Calculations on a Zr–Y defect pair (Zr_Hf–Y_Hf) in monoclinic HfO2 (space group P21/c, #14) (charge +1, spin 1, about C1 symmetry, nucleus: O with 2 Hf at 2.10 to 2.12 Å, 1 Y at 2.25 Å and 1 O at 2.27 Å, 2.65 Å from the atom with the most spin) with hybrid DFT (HSE06) yield a ¹⁷O A_iso of -31.7 MHz, a uniaxial hyperfine constant b of the oxygen-17 nucleus (A∥ = a + 2b) of -38.6 MHz, a ¹⁷O CQ of -8.87 MHz, an electric field gradient asymmetry parameter of 0.20, a Voronoi atomic spin population ρ of 0.493 electrons and a s-orbital spin population in the atom's PAW sphere of 0.011 electrons.
With PBEsol on HSE06 geometries, we obtain for a Si–F defect pair (Si_Hf–F_O) in HfO4Zr (space group Pc, #7) (polar orthorhombic phase, Hf and Zr in alternate (001) planes, charge 0, spin 1/2, on the O site with 2 Hf and 1 Zr at a mean 2.11 Å, about C1 symmetry, nucleus: O with 1 Si at 1.70 Å and 2 Zr at 2.11 to 2.26 Å, 1.7 Å from the atom with the most spin) (remark: this charge is never the stable one) a ¹⁷O A_iso of -40.1 MHz, a uniaxial hyperfine constant b of the oxygen-17 nucleus (A∥ = a + 2b) of -5.59 MHz, a ¹⁷O CQ of -2.94 MHz and a Voronoi atomic spin population ρ of 0.039 electrons.
Calculations on a Si–Ca defect pair (Si_Al–Ca_Al) in sapphire (Al2O3) (charge -1, spin 1/2, about C1 symmetry, nucleus: O with 1 Si at 1.72 Å and 3 Al at 1.90 to 2.06 Å, 1.72 Å from the atom with the most spin) with PBEsol on HSE06 geometries (remark: this charge is never the stable one) yield a ¹⁷O A_iso of -84.1 MHz, a uniaxial hyperfine constant b of the oxygen-17 nucleus (A∥ = a + 2b) of -5.87 MHz, a ¹⁷O CQ of -2.65 MHz and a Voronoi atomic spin population ρ of 0.042 electrons.
With r²SCAN on HSE06 geometries, we obtain for a N–F defect pair (N_O–F_O) in rutile O2Sn (charge +1, spin 1/2, about C2v symmetry, nucleus: O with 3 Sn at 2.07 Å, 2.94 Å from the atom with the most spin, mean of 4 alike) (remark: in a test radical the isotropic part was over 25% off the all-electron value) a ¹⁷O A_iso of -0.36 MHz and a uniaxial hyperfine constant b of the oxygen-17 nucleus (A∥ = a + 2b) of -1.92 MHz.
With PBEsol on HSE06 geometries, we obtain for an Y–Sc defect pair (Y_Zr–Sc_Zr) in m-O2Zr (charge -1, spin 1/2, about C1 symmetry, nucleus: O with 3 Zr at 2.06 to 2.18 Å, 2.68 Å from the atom with the most spin) (remark: this charge is never the stable one) a ¹⁷O A_iso of -6.92 MHz, a uniaxial hyperfine constant b of the oxygen-17 nucleus (A∥ = a + 2b) of -13.7 MHz, a ¹⁷O CQ of 1.08 MHz and a Voronoi atomic spin population ρ of 0.088 electrons.
Calculations on a vacancy–F defect pair (Vac_Mg–F_O) in rock-salt MgO (charge +1, spin 1, about Cs symmetry, nucleus: O with 6 Mg at 2.08 to 2.14 Å, 5.11 Å from the atom with the most spin, mean of 2 alike) with hybrid DFT (HSE06) (remark: HSE06, which gave the structure, may spread the hole too far) yield a ¹⁷O A_iso of -1.07 MHz, a uniaxial hyperfine constant b of the oxygen-17 nucleus (A∥ = a + 2b) of -2.64 MHz, a ¹⁷O CQ of -0.70 MHz, an electric field gradient asymmetry parameter of 0.48, a Voronoi atomic spin population ρ of 0.029 electrons and a s-orbital spin population in the atom's PAW sphere of 0.001 electrons.
Calculations on a Tc dopant on a Ti site in antiferrodistortive O3SrTi (charge +2, spin 1/2, about C1 symmetry, nucleus: O with 1 Tc at 1.82 Å, 1 Ti at 2.21 Å and 2 Sr at 2.73 Å, 1.82 Å from the atom with the most spin) with hybrid DFT (HSE06) (remark: some of the distortion may be the host's own) yield a ¹⁷O A_iso of 2.84 MHz, a uniaxial hyperfine constant b of the oxygen-17 nucleus (A∥ = a + 2b) of -2.35 MHz, a ¹⁷O CQ of -0.96 MHz, an electric field gradient asymmetry parameter of 0.67, a Voronoi atomic spin population ρ of -0.030 electrons and a s-orbital spin population in the atom's PAW sphere of -0.001 electrons.
With PBEsol on HSE06 geometries, we obtain for a Ca dopant on an Y site in cubic O3Y2 (space group Ia-3, #206) (charge 0, spin 1/2, on the Y site with 6 O at a mean 2.28 Å, about C1 symmetry, nucleus: O with 4 Y at 2.27 to 2.35 Å, 2.82 Å from the atom with the most spin) (remark: a lower, rearranged state exists) a ¹⁷O A_iso of -5.25 MHz, a uniaxial hyperfine constant b of the oxygen-17 nucleus (A∥ = a + 2b) of -15.5 MHz, a ¹⁷O CQ of -1.86 MHz and a Voronoi atomic spin population ρ of 0.103 electrons.
With DD-PBE0 on HSE06 geometries, we obtain for a H–Mg defect pair (H_i–Mg_Ti) in rutile (O2Ti) (charge 0, spin 1/2, about C1 symmetry, nucleus: O with 3 Ti at 1.93 to 1.98 Å, 2.69 Å from the atom with the most spin) (remark: this charge is never the stable one) a ¹⁷O A_iso of -3.75 MHz, a uniaxial hyperfine constant b of the oxygen-17 nucleus (A∥ = a + 2b) of -5.00 MHz, a ¹⁷O CQ of 1.43 MHz and a Voronoi atomic spin population ρ of 0.028 electrons.
Calculations on Os on Ga's site in β-Ga2O3 (space group C2/m) (charge +2, spin 3/2, on the Ga site with 6 O at a mean 2.00 Å, about Cs symmetry, nucleus: O with 2 Ga at 1.90 to 2.06 Å and 1 Os at 1.92 Å, 1.92 Å from the atom with the most spin, mean of 2 alike) with hybrid DFT (HSE06) yield a ¹⁷O A_iso of -5.30 MHz, a uniaxial hyperfine constant b of the oxygen-17 nucleus (A∥ = a + 2b) of -5.79 MHz, a ¹⁷O CQ of 4.75 MHz, an electric field gradient asymmetry parameter of 0.71, a Voronoi atomic spin population ρ of 0.179 electrons and a s-orbital spin population in the atom's PAW sphere of 0.003 electrons.